{"compound": "Cd2ZnS2Se", "space_group": "Cm", "system": "(010) surface, 8.0 Å film", "method": "HSE06@PBE", "computed energy band gap [eV]": 2.8}
{"compound": "cuprite (cuprous oxide)", "system": "Zn atom occupying a Cu lattice site (Zn_Cu), 1 in 16", "method": "PBEsol", "computed largest Eg near the Fermi energy [eV]": 0.337, "computed E_gap (HOMO-LUMO) [eV]": 0.000, "experiment": "undoped Cu2O (Pn-3m): band gap = 2.1 eV (298 K)"}